{"compound": "HfSCl", "space_group": "Pmmn", "method": "r2SCAN meta-GGA", "energy of formation [eV/atom]": -1.87}